DFT results

| crystal | symmetry | system | functional | remark | result |
|---|---|---|---|---|---|
| F-terminated α-quartz SiO$_2$(0001) (9.7 F/nm²) | - | etch step (*O)SiF3 + COF2(g) → *OCOF + SiF4(g) (COF2 breaking the last Si-O back bond; once the site has reacted with 1 HF), simulation cell of 1.44 nm² | rev-vdW-DF2//r²SCAN+rVV10 | not checked against measurements | E$_{ads}$ = E(surface + reactant) − E(surface) − E(reactant) -0.22 eV; energy of reaction for infinitely separated reactants and products -0.28 eV; final-state energy relative to the separated reactants (products still adsorbed) -0.48 eV; desorption energy of the gas-phase product 0.20 eV |
| the gas-phase ion-pair formation e⁻ + SnF(dmamp) → Sn(dmamp)⁺ + F⁻ + e⁻ | - | dmamp: 1-dimethylamino-2-methyl-2-propoxo | ωB97M-V//ωB97X-D3(BJ) | not checked against measurements | thermodynamic threshold energy at 0 K 7.52 eV |
| MoOI$_3$(ads) → MoOI$_2$(ads) + I(ads) on Mo(110) at an O precoverage of 8.0 nm⁻² | - | in-plane cell area 1.12 nm² | rev-vdW-DF2 | this method missed its lab check on clean surfaces' barriers; the barrier may be too high, as the path starts above the reactants' lowest state; the saddle has no imaginary mode on a rigid slab; the layer rearranges into a higher form than its reference, and a lower one may exist | coverage-induced shift of the transition-state energy from its clean-surface value, both relative to the gas phase 2.64 eV |
| a Ga dangling bond (backed by three N) near the interface of SiO2 on the polar faces of GaN | - | 0.7 Å into the GaN from interface 1, the Ga face, (0001), of GaN against SiO2, total charge 0, reaction: among the atoms of Ga• + HCl, a step that breaks O-H and forms Ga-Cl | RPBE | one path at one site in one model; not checked against measurements | energy of the initial state with respect to the neutral dangling bond plus free HCl 0.49 eV; reaction energy from isolated reactants to isolated products 1.43 eV |
| O-deficient orthorhombic Pca2_1 ZrO$_2$ with uncompensated vacancies on 3.12% of the O sites | - | film orientation: (111), biaxial strain: +2%, cell: Zr$_{32}$O$_{62}$, single domain, long axis: 1, polarization direction (fluorite reference): 3 | LDA | not checked against measurements | elastic constant C$_{44}$ 80 GPa; elastic constant C$_{55}$ 78 GPa; elastic constant C$_{66}$ 115 GPa |
| CpH adsorbed on Si-terminated tetragonal MoSi2(112) | - | - | detailed balance with unit sticking on r²SCAN+rVV10//rev-vdW-DF2 | the same calculation in rev-vdW-DF2 missed its lab check on binding energies | log10 of the desorption rate constant in s⁻¹ at 200 °C -1.8; log10 of the desorption rate constant in s⁻¹ at 300 °C 1.7; log10 of the desorption rate constant in s⁻¹ at 400 °C 4.1 |
| CH$_2$C(C)CCH adsorbed on CsCl-type RuSi(110) with Ru/Si termination | - | - | optB88-vdW//rev-vdW-DF2 | the same calculation in rev-vdW-DF2 missed its lab check | formation energy (reference species: CH$_4$(g), H$_2$(g)) 7.30 eV |
| non-crystalline In–Ga–Zn oxide with [In]:[Ga]:[Zn] = 1:1:2 | - | O atom (bonded to 1 In, 1 Ga and 2 Zn at 1.86 to 2.26 Å), quenched, defect-free, sample ID 2 | HSE06 on r²SCAN geometries | such values missed their lab check; a learned potential made the glass | C_Q (e²qQ/h) of ¹⁷O -3.58 MHz |
| GaN | - | tin-for-gallium substitution, q = +1, w/o free-carrier scattering, directional avg. | PBEsol (partly with r²SCAN force constants) + T-matrix and Boltzmann transport | the same calculation in r2SCAN missed its lab check on dopants that give free carriers; the defect's scattering is probably a little low | defect concentration for a 10% reduction in lattice thermal conductivity at room temperature 1.8e+19 cm^-3; defect concentration for a 50% reduction in lattice thermal conductivity at room temperature 2.7e+20 cm^-3 |
| NH$_3$-covered Al-terminated γ-TiAl(110) | - | in-plane cell area 1.37 nm² | harmonic free energies on rev-vdW-DF2 | not checked against measurements; rough, and ignores reactions | equilibrium coverage at 200 °C and 10 Pa NH$_3$ 0.0 per nm²; equilibrium coverage at 300 °C and 10 Pa NH$_3$ 0.0 per nm²; equilibrium coverage at 400 °C and 10 Pa NH$_3$ 0.0 per nm² |
| free pair of neutral oxygen and niobium atoms | - | classical trajectories on the repulsive branch of the lowest potential curve found, at the stated c.m. energy | scalar-relativistic Hartree-Fock | not checked against measurements | σ$_m$ at 100 eV 2.53 Å²; σ$_m$ at 300 eV 1.59 Å²; σ$_m$ at 1000 eV 0.796 Å²; σ$_m$ at 3000 eV 0.356 Å² |
| Zr5ZnSb3 | P63/mcm | r2SCAN structure | HSE06 + Boltzmann transport with a constant mean free path | not checked against measurements | three-axis-averaged transverse orbital Δρ/ρ(0) at Bℓ = 100 T nm (ℓ the mean free path) 4.1 %; three-axis-averaged transverse orbital Δρ/ρ(0) at Bℓ = 1000 T nm (ℓ the mean free path) 50 %; orbital contribution to the longitudinal magnetoresistance at Bλ = 100 T nm, averaged over x, y and z 1.9 %; orbital contribution to the longitudinal magnetoresistance at Bλ = 1000 T nm, averaged over x, y and z 21 % |